## Y<sub>2</sub>Au in Cmc2<sub>1</sub>
r²SCAN results
calculated band gap with SOC: 0.00 eV

## RhAg<sub>3</sub>Zn<sub>4</sub> in P4/mmm
r²SCAN results
remark: metallic, and in good metals electrons carry most of the heat
ratio of bulk to shear moduli (K/G): 3.57
longitudinal acoustic velocity: 4.15 km s⁻¹
sound velocity v<sub>T</sub> (shear mode): 1.87 km s⁻¹
average sound velocity: 2.11 km s⁻¹
T<sub>Debye</sub>: 255 K
minimum phonon thermal conductivity: 0.72 W m-1 K-1

## CdBe<sub>4</sub>Te<sub>5</sub> in I-4m2
r2SCAN+rVV10 results
Cd 4d orbital occupancy per atom: 10
mean energy of the filled cadmium 4d states measured from the valence band edge: -8.74 eV
Te 5s orbital occupancy per atom: 1.5
mean energy of the filled tellurium 5s states measured from the valence band edge: -11.38 eV
Te 5p orbital occupancy per atom: 4.3
mean energy of the filled tellurium 5p states measured from the valence band edge: -2.86 eV

## Sr<sub>2</sub>ZnSbAs in P2<sub>1</sub>/m
r2SCAN+rVV10 results
elastic stiffness C46: -1.7 GPa

## ErZnTl in P63/mmc
r²SCAN results
plasma frequency ω<sub>p</sub>: 3.83 eV
Fermi velocity v<sub>F</sub> (rms): 5.03 ×10⁵ m/s
resistivity–mean free path product (ρλ): 19.9 ×10⁻¹⁶ Ω m²
ω<sub>p</sub>,min: 2.69 eV
maximum Drude plasma frequency: 4.29 eV
ρ<sub>0λ</sub> along the best axis: 16.8 ×10⁻¹⁶ Ω m²

## KTlSiTe2Se in C2/m
r2SCAN+rVV10 results
formation energy from the elements: -0.60 eV/atom

## Ti5Te in P-62m
r²SCAN results
Im ε<sub>inter</sub> at ħω = 3 eV: 19
Im ε<sub>inter</sub> at ħω = 5 eV: 6.2

## MnSO<sub>4</sub> (manganese sulphate) in Cmcm
r2SCAN+U results
Mn 3d orbital occupancy per atom: 5.1
mean energy of the filled manganese 3d states measured from the valence band edge: -2.04 eV
S 3p orbital occupancy per atom: 1.2
mean energy of the filled sulfur 3p states measured from the valence band edge: -7.23 eV
O 2p orbital occupancy per atom: 5.0
mean energy of the filled oxygen 2p states measured from the valence band edge: -4.01 eV

## Ti<sub>2</sub>NiZn in P4mm
r²SCAN results
shear modulus G: 54.6 GPa
Young's modulus E: 145 GPa
Poisson coefficient: 0.33
mass density: 6.40 g cm⁻³
bulk modulus under hydrostatic loading: 140 GPa
universal elastic anisotropy index: 1.8

## K<sub>4</sub>CePa<sub>3</sub>O<sub>12</sub> in Im-3m
r²SCAN results
calculated band gap with SOC: 0.00 eV

## TiRhPtIn in I-4m2
r²SCAN results
plasma frequency ω<sub>p</sub>: 2.29 eV
Fermi velocity v<sub>F</sub> (rms): 4.14 ×10⁵ m/s
resistivity–mean free path product (ρλ): 42.4 ×10⁻¹⁶ Ω m²
ω<sub>p</sub>,min: 1.78 eV
maximum Drude plasma frequency: 3.06 eV
ρ<sub>0λ</sub> along the best axis: 25.8 ×10⁻¹⁶ Ω m²

## Rb<sub>4</sub>PbBr<sub>6</sub> in R-3c
r2SCAN+rVV10 results
NN Pb–Br separation: 3.01 Å
NN Rb–Br separation: 3.39 Å